Simulation summary

compound, space group, system, functional, computed band gap [eV]
cubic double perovskite ScPb₂TaO₆, -, under an applied pressure of 12 GPa, LDA, 2.54
NiAgCu₆, "Pmm2, No. 25", biaxially strained by -1% in the (010) plane, r2SCAN, 0.00
TiSn₂S₄Se₂, "P3̄m1, No. 164", in the HfSn₂S₄Se₂ lattice, r2SCAN+D3(BJ), 0.63
Ga₅AlP₂As₄, "Pmm2, No. 25", +1.8% shear deformation between [010] and [001], HSE06@PBE, 1.84